{"formula": "K6MnSe4", "sg": "P63mc", "case": "neutral selenium vacancy defect (Vac_Se) (7-fold site), supercell size: 44 atoms, reference: pure elements", "xc": "GGA-PBEsol", "formation energy [eV]": 4.00}
{"formula": "ordered Cu3P0.5As0.5", "sg": "P4/mmm", "case": "neutral copper vacancy defect (Vac_Cu) (next to 8 Cu and 4 P), supercell size: 32 atoms, reference: pure elements", "xc": "GGA-PBEsol", "formation energy [eV]": 0.37}
{"formula": "SnSi3Ge4", "sg": "Pmm2", "case": "neutral Sn-on-Ge antisite (next to 4 Si), 32-atom cell, from the pure elements", "xc": "GGA-PBE", "formation energy [eV]": 0.34}
{"formula": "BaPbSSe", "sg": "R3m", "case": "neutral selenium vacancy defect (Vac_Se), supercell size: 28 atoms, reference: pure elements", "xc": "SevenNet-0 (machine-learned potential)", "formation energy [eV]": 1.85}
{"formula": "TaMoSe4", "sg": "P-6m2", "case": "neutral molybdenum vacancy defect (Vac_Mo), supercell size: 24 atoms, reference: pure elements", "xc": "PET-MAD-S 1.6 (machine-learned potential)", "remark": "doubtful: it includes the strain energy of another functional's geometry", "formation energy [eV]": 5.11}
{"formula": "MoSTe", "case": "neutral tellurium on the sulfur site (Te_S) in a sheet, supercell size: 36 atoms, reference: pure elements", "xc": "GGA-PBEsol", "remark": "doubtful: it includes the strain energy of another functional's geometry", "formation energy [eV]": 0.64}
{"formula": "NaCuSe", "sg": "P4/nmm", "case": "neutral Cu vacancy, 24-atom cell, from the pure elements", "xc": "r²SCAN", "formation energy [eV]": -0.08}
{"formula": "Y3TlP4", "sg": "Pm-3m", "case": "neutral yttrium vacancy defect (Vac_Y), supercell size: 32 atoms, reference: pure elements", "xc": "MACE-MPA-0 (machine-learned potential)", "formation energy [eV]": 5.50}
{"formula": "CdPtF6", "sg": "R-3", "case": "neutral cadmium on the platinum site (Cd_Pt), supercell size: 32 atoms, reference: pure elements", "xc": "GGA-PBE", "remark": "doubtful: it includes the strain energy of another functional's geometry", "formation energy [eV]": 0.95}
{"formula": "silicon (Si)", "sg": "P-1", "case": "neutral lithium at an interstitial site (Li_i), supercell size: 32 atoms, reference: pure elements", "xc": "PET-MAD-S 1.6 (machine-learned potential)", "formation energy [eV]": -0.59}
{"formula": "niobium nitride (NbN)", "sg": "I41md", "case": "neutral hydrogen at an interstitial site (H_i), 36-site supercell, μ_N at the N-rich limit", "xc": "GGA-PBE", "formation energy [eV]": 1.26}
{"formula": "NbSiC2", "sg": "P63mc", "case": "neutral Nb vacancy, 32-atom cell, from the pure elements", "xc": "LDA", "formation energy [eV]": 3.86}
{"formula": "B1 scandium nitride", "case": "neutral hydrogen at an interstitial site (H_i), 32-site supercell, μ_Sc at the Sc-rich limit", "xc": "PET-OMAD-S (machine-learned potential)", "formation energy [eV]": 0.80}
{"formula": "rock-salt hafnium nitride", "case": "neutral interstitial nitrogen (N_i), 32-site supercell, μ_Hf at the Hf-rich limit", "xc": "GGA-PBEsol", "remark": "doubtful", "formation energy [eV]": 6.94}
{"formula": "ordered Ba0.5Sr0.5PtSb3", "sg": "C2", "case": "neutral platinum vacancy defect (Vac_Pt) (site 2 of 2), supercell size: 30 atoms, reference: pure elements", "xc": "GGA-PBE", "formation energy [eV]": 0.88}
{"formula": "ZnAl", "sg": "R-3m", "case": "neutral aluminum vacancy defect (Vac_Al), 50-site supercell, μ_Zn at the Zn-rich limit", "xc": "optB86b-vdW", "remark": "doubtful: it includes the strain energy of another functional's geometry", "formation energy [eV]": 0.68}